{"formula": "cubic GaCr4Se8", "sg": "F-43m", "case": "at 300 K", "xc": "r2SCAN", "3rd-order/2nd-order force ratio in percent for thermal displacements with classical statistics": 18, "4ph percentage of the scattering rate of heat-carrying modes": 6, "Wigner coherence term as a percentage of total κL": 2}
{"formula": "tetragonal KCoO2", "sg": "P4/nmm", "case": "at 600 K", "xc": "r2SCAN+U", "3rd-order/2nd-order force ratio in percent for thermal displacements with classical statistics": 28, "4ph percentage of the scattering rate of heat-carrying modes": 20, "Wigner coherence term as a percentage of total κL": 8}
{"formula": "2H-CuFeO2", "sg": "P63/mmc", "case": "at 300 K", "xc": "r2SCAN+U", "3rd-order/2nd-order force ratio in percent for thermal displacements with classical statistics": 18, "4ph percentage of the scattering rate of heat-carrying modes": 17, "Wigner coherence term as a percentage of total κL": 1}
{"formula": "rhombohedral Sr2NF", "sg": "R-3m", "case": "at 300 K", "xc": "r2SCAN", "3rd-order/2nd-order force ratio in percent for thermal displacements with classical statistics": 17, "4ph percentage of the scattering rate of heat-carrying modes": 21, "Wigner coherence term as a percentage of total κL": 10}
{"formula": "tetragonal ZnIrSbO6", "sg": "P42nm", "case": "at 600 K", "xc": "r2SCAN", "3rd-order/2nd-order force ratio in percent for thermal displacements with classical statistics": 19, "4ph percentage of the scattering rate of heat-carrying modes": 9, "Wigner coherence term as a percentage of total κL": 6}
{"formula": "tetragonal InGaN2", "sg": "I-42d", "case": "at 600 K", "xc": "r2SCAN", "3rd-order/2nd-order force ratio in percent for thermal displacements with classical statistics": 22, "4ph percentage of the scattering rate of heat-carrying modes": 10, "Wigner coherence term as a percentage of total κL": 1}
{"formula": "NiAs-type NiSe", "case": "at 600 K", "xc": "r2SCAN", "3rd-order/2nd-order force ratio in percent for thermal displacements with classical statistics": 28, "4ph percentage of the scattering rate of heat-carrying modes": 23, "Wigner coherence term as a percentage of total κL": 8}
{"formula": "AgP15", "sg": "P-1", "case": "at 300 K", "xc": "r2SCAN+rVV10", "3rd-order/2nd-order force ratio in percent for thermal displacements with classical statistics": 15, "4ph percentage of the scattering rate of heat-carrying modes": 8, "Wigner coherence term as a percentage of total κL": 7}
{"formula": "trigonal MnTiTeO6", "sg": "P-31c", "case": "at 600 K", "xc": "r2SCAN+U", "3rd-order/2nd-order force ratio in percent for thermal displacements with classical statistics": 19, "4ph percentage of the scattering rate of heat-carrying modes": 11, "Wigner coherence term as a percentage of total κL": 18}
{"formula": "hexagonal LiBaSb", "sg": "P63/mmc", "case": "at 600 K", "xc": "r2SCAN+rVV10", "3rd-order/2nd-order force ratio in percent for thermal displacements with classical statistics": 25, "4ph percentage of the scattering rate of heat-carrying modes": 31, "Wigner coherence term as a percentage of total κL": 4}
{"formula": "monoclinic Ca3Ce2ZrN6", "sg": "C2/m", "case": "at 300 K", "xc": "r2SCAN", "3rd-order/2nd-order force ratio in percent for thermal displacements with classical statistics": 12, "4ph percentage of the scattering rate of heat-carrying modes": 7, "Wigner coherence term as a percentage of total κL": 8}
{"formula": "hexagonal SrAl2O4", "sg": "P63", "case": "at 300 K", "xc": "r2SCAN", "3rd-order/2nd-order force ratio in percent for thermal displacements with classical statistics": 15, "4ph percentage of the scattering rate of heat-carrying modes": 16, "Wigner coherence term as a percentage of total κL": 50}
{"formula": "orthorhombic Ba2ZnS3", "sg": "Pnma", "case": "at 300 K", "xc": "r2SCAN+rVV10", "3rd-order/2nd-order force ratio in percent for thermal displacements with classical statistics": 21, "4ph percentage of the scattering rate of heat-carrying modes": 4, "Wigner coherence term as a percentage of total κL": 7}
{"formula": "orthorhombic KCuS", "sg": "Pnma", "case": "at 300 K", "xc": "r2SCAN+rVV10", "3rd-order/2nd-order force ratio in percent for thermal displacements with classical statistics": 25, "4ph percentage of the scattering rate of heat-carrying modes": 21, "Wigner coherence term as a percentage of total κL": 9}
{"formula": "tetragonal CaGaAlSe4", "sg": "P4/nbm", "case": "at 600 K", "xc": "r2SCAN+rVV10", "3rd-order/2nd-order force ratio in percent for thermal displacements with classical statistics": 24, "4ph percentage of the scattering rate of heat-carrying modes": 17, "Wigner coherence term as a percentage of total κL": 13}
{"formula": "monoclinic Sc4OsCl4", "sg": "C2/c", "case": "at 600 K", "xc": "r2SCAN", "3rd-order/2nd-order force ratio in percent for thermal displacements with classical statistics": 21, "4ph percentage of the scattering rate of heat-carrying modes": 9, "Wigner coherence term as a percentage of total κL": 23}